Pt on Mo's site in free-standing monolayer 2H-MoTe2 | DFT-HSE06 (remark: may be a broken-symmetry spin state; such sites, shapes and spins missed their lab check) | total magnetic moment (spin only) in charge state -2: 0.0 Bohr magnetons
4H-SiC:P (P63mc, 1.56% of C sites, [P] = 7.6×10²⁰ cm⁻³), periodic array of neutral dopants, site beside 4 Si (hexagonal), at the undoped r2SCAN lattice, site symmetry 3m | DFT-r2SCAN (remark: not checked against measurements; another form is close in energy, and other methods may prefer it) | SOC-induced change in EF − E_CBM (undoped host, rigid-band approximation, same electron concentration): 0.000 eV
W (space group Pm-3n), O trapped at a vacancy, the lowest of the inequivalent W sites, O next to 4 W, including the vacancy's formation, O taken from H2O with release of H2 | RPBE on rescaled r²SCAN geometries (remark: not checked against measurements) | dissolution energy neglecting zero-point vibrations: 4.31 eV | dissolution energy with r2SCAN zero-point correction: 4.09 eV
a-Al2O3 with a surface OH coverage of 7.2 per nm², reaction O-H* + Mo(NtBu)2(NMe2)2 → O-Mo(NtBu)2(NMe2)* + HNMe2 (Mo(NtBu)2(NMe2)2 = bis(tert-butylimido)bis(dimethylamido)molybdenum) at a full inhibitor layer of bis(dimethylamino)dimethylsilane (bound by SiMe2(NMe2)2 + H* → SiC4H12N* + C2H7N; 1.8 per nm²), less one molecule per cell,, surface cell area 1.11 nm², p = 10 Pa | transition-state theory on rev-vdW-DF2//r²SCAN+rVV10 (remark: not checked against measurements; from a constrained structure, not a true saddle; one patch of a glass that a learned potential made; the slab has a lower form; the top may be a constrained point on the way into the layer; with estimated vibrations) | log kb (base 10, backward reaction, s⁻¹) at 250 °C: 7.6 | log10 of the reactive sticking probability at 250 °C: -6.1
Si(111):H with one H per top Si, etch step (*Si)3SiH + HBr(g) → (*Si)2SiHBr + *SiH (HBr breaking the Si-Si back bond), in-plane supercell area: 1.15 nm2 | rev-vdW-DF2//r²SCAN+rVV10 (remark: not checked against measurements) | energy of adsorption before the reaction step (negative if bound): -0.14 eV | reaction energy from the separated reactants to the product: 0.00 eV
Mo (space group Im-3m), under a constant hydrostatic pressure of 4 GPa, in shear on (112) along [-1-11], other stresses relaxed, stress and strain counted from the hydrostatic state | DFT-PBEsol | true shear stress at a shear strain of 1.4%: 2.07 GPa | true shear stress at a shear strain of 3.5%: 5.05 GPa | true shear stress at a shear strain of 7%: 9.53 GPa | true shear stress at a shear strain of 10.5%: 13.4 GPa | true shear stress at a shear strain of 14%: 15.9 GPa | true shear stress at a shear strain of 17.5%: 17.0 GPa
MgO(100) slab with 0.7 HF per nm² adsorbed on its originally bare surface, reaction HF(g) → HF(surface, split or whole), in-plane supercell area: 1.41 nm2 | r²SCAN+rVV10 (remark: not checked against measurements) | mean reaction energy between zero coverage and this coverage: -1.14 eV
reaction CH3OH* → CH3* + OH* on Ru(0001) precovered with 1.9 (EtCp) per nm², periodic surface cell of 1.59 square nanometres | RPBE//rev-vdW-DF2 (remark: not checked against measurements) | reaction energy for separately adsorbed reactants and products: -0.07 eV
a-SiO2 with a surface OH coverage of 4.1 per nm², reaction O-H* + Ru(chd)(CO)3 → O-Ru(CO)3(chd·H)* (Ru(chd)(CO)3 = tricarbonyl(1,3-cyclohexadiene)ruthenium), surface cell area 1.45 nm², p = 10 Pa | transition-state theory on ωB97M-V//r²SCAN+rVV10 (remark: r2SCAN+rVV10 missed its lab check on sticking probabilities; an approximate top, which may be no true saddle; one patch of a glass that a learned potential made; the slab has a lower form) | Arrhenius Ea of the reaction from the adsorbed state at 250 °C: 0.75 eV | log10 of the rate constant from the adsorbed state in s⁻¹ at 250 °C: 6.2 | log kb (base 10, backward reaction, s⁻¹) at 250 °C: 8.8 | log10 of the gross forward rate per site in s⁻¹ at 250 °C, not corrected for the reverse reaction: -0.5
free-standing (100) slab of antipolar orthorhombic (Pbca) HfO2 with 5 cation layers, Miller indices referred to a 10.0 × 5.2 × 5.0 Å cell, clean surface | PBEsol on r²SCAN+rVV10 geometries (remark: not checked against measurements) | surface energy σ (mean of both faces): 2.0 J m-2 | energy with respect to the bulk monoclinic (P21/c) phase: 711.8 meV per cation | energy of the parent bulk crystal relative to the bulk monoclinic (P21/c) phase: 42.3 meV per cation | absolute vacuum-level difference between the two surfaces: 0.19 eV
the reaction RhCl(PF3)2* → Rh(PF3)2* + Cl* on Rh(111) precovered with 5.1 H per nm², 1.57 nm² cell | optB88-vdW//rev-vdW-DF2 (remark: the same calculation in rev-vdW-DF2 missed its lab check on clean surfaces' barriers; it may split as it lands) | Ea from the adsorbed reactant: 0.10 eV
P filling a single Rh vacancy 3.3 Å beneath the MnP-type RhSi(011) surface with Si termination, c > a > b cell setting | rev-vdW-DF2 (remark: a whole plane shifted sideways, so it may depend on the slab's size) | height of the phosphorus atom over the uppermost atoms of the pristine surface: -3.12 angstrom | off-site displacement of P: 0.46 angstrom | shortest P–Si distance: 2.37 angstrom | shortest P–Rh distance: 2.44 angstrom | Bader effective charge of P: -0.47 e | maximum relaxation distance of any host atom: 0.53 angstrom
(110) facet of MgF2, reaction Mg(TMEDA)* + 2 F* → Mg vacancy + MgF2(TMEDA)(g) (TMEDA = tetramethylethylenediamine) at a top Mg atom (originally bonded to 5 F), in-plane supercell area: 1.58 nm2 | r²SCAN+rVV10 (remark: not checked against measurements) | E_des of the etch product: 6.15 eV
low-density a-InGaZnO4 model with ρ = 5.24 g·cm⁻³, Ga atom (bonded to 4 O at 1.81 to 1.95 Å), defect-free, melt-quenched sample 6 | HSE06 on r²SCAN geometries (remark: such values missed their lab check; a learned potential made the glass) | ⁷¹Ga quadrupole coupling C_Q (eQV_zz/h): 24.5 MHz
interstitially incorporated Ga in amorphous Si2N2O, electron chemical potential at midgap | r²SCAN+rVV10 on r²SCAN geometries (remark: not checked against measurements; a learned potential made the glass; the guest binds to a flaw of the glass in some cells) | stable charge state q: 1 e
interstitial O in amorphous Ga2O3, at a site where it rests at charge 0 as a peroxide ion, with O bonded to Ga at 1.95 Å, Ga at 2.01 Å, and O bonded to Ga at 2.02 Å, Ga at 2.13 Å | DFT-HSE06 (remark: a learned potential made the glass; not checked against measurements, and a related check on crystals missed; the RPA puts such levels lower in energy; one site in one model) | (0/−2) CTL below the CBM: 1.48 eV
antipolar orthorhombic (Pbca) HfO2 with Ni on 3.12% of the cation sites and compensating vacancies on 1.56% of the O sites, stress-free, one quasi-random Hf31NiO63 cell | DFT-PBEsol (remark: not checked against measurements) | ΔE relative to the polar Pca2_1 phase: -8.1 meV per formula unit
substrate-free ZrO2 film 2 cation layers thick, cut parallel to the (111) plane of the cubic Fm-3m crystal, pristine surface, fixed symmetry | r²SCAN+rVV10 (remark: not checked against measurements; keeps its phase only while its symmetry is held) | out-of-plane distance between metal-ion layers 1 and 2, numbered from each free surface and averaged over the two: 2.847 angstrom
gas-phase ligand exchange between TaI5 and Al(CH3)2Cl to form TaClI4 and Al(CH3)2I | collision-limit rate theory on PBE0-D3(BJ)//ωB97X-D3(BJ) (remark: not checked against measurements; no saddle was found, and the real rate may be far lower) | upper bound on log10(k∞/cm³ molecule⁻¹ s⁻¹) at 100 °C: -9.7 | upper bound on log10(k∞/cm³ molecule⁻¹ s⁻¹) at 200 °C: -9.6 | upper bound on log10(k∞/cm³ molecule⁻¹ s⁻¹) at 300 °C: -9.6 | upper bound on log10(k∞/cm³ molecule⁻¹ s⁻¹) at 400 °C: -9.6
free-standing (010) slab of antipolar orthorhombic (Pbca) Hf0.5Zr0.5O2 with 6 cation layers, indices defined for lattice constants 10.0, 5.2, 5.1 Å, hafnium and zirconium occupying alternate planes, double-sided adsorption with 5 H2O per side in a 51 Å² cell | r²SCAN+rVV10 (remark: not checked against measurements; some molecules are loosely bound and turn easily; sensitive to the arrangement of H) | average M–O_3c bond length at the lower-vacuum-level surface: 2.12 angstrom | average Bader charge QB of oxygen with 3 neighbouring cations at the face where the vacuum level is lower: -1.33 e | average bond distance d_avg on the lower-vacuum-level face for OH coordinated by 1 cation: 2.09 angstrom | avg. Bader charge of 1-fold cation-coordinated OH on the slab face with lower E_vac: -0.69 e | mean bond length of OH with 2 nearest-neighbour cations at the face of lower vacuum energy: 2.15 angstrom | average Bader charge q(OH) at sites with 2 nearest-neighbour cations on the face of lower vacuum level: -0.68 e
AlH3Br + TiBr3 → TiHBr3 + AlH2Br reaction with all species adsorbed on Al-terminated Al3Ti(110) | rev-vdW-DF2 (remark: this method puts whole depositions too far uphill; the program warned about an electronic state) | reaction energy for separately adsorbed reactants and products: -0.45 eV
threefold-coordinated Ga atom with one dangling bond and three N neighbours, near the interface between SiO2 and the polar faces of Al0.25Ga0.75N, cation-polar (0001) Al0.25Ga0.75N/SiO2 interface #1, site 0.6 Å into Al0.25Ga0.75N | DFT-HSE06 (remark: one site in one model; this method failed its lab check on Si and SiC) | ε(+1/0) − E_VBM, Al0.25Ga0.75N: 3.08 eV
hexagonal carbon (space group P6_3/mmc, No. 194), graphite-type, tensile axis ∥ [0001], all other σij = 0 | r²SCAN+rVV10 | lateral strain in the [2-1-10] direction at 1% elongation: 0.0 % | lateral strain in the [2-1-10] direction at 2.5% elongation: 0.0 % | lateral strain in the [2-1-10] direction at 5% elongation: 0.0 % | lateral strain in the [2-1-10] direction at 7.5% elongation: 0.0 % | lateral strain in the [2-1-10] direction at 10% elongation: 0.0 % | lateral strain in the [2-1-10] direction at 12.5% elongation: 0.0 %
zinc-blende GeSi, C dopant on a Si site, ordered approximant, 1×10²⁶ neutral defects/m³ | HSE06 (partly with r²SCAN force constants) + T-matrix and Boltzmann transport (remark: the same calculation in r2SCAN missed its lab check; the real, disordered material conducts heat much less well) | LTC at 300 K with the defect modelled solely by its mass difference ΔM: 126 W/m-K | lattice thermal conductivity at 300 K with defect scattering from force-constant changes only: 94.4 W/m-K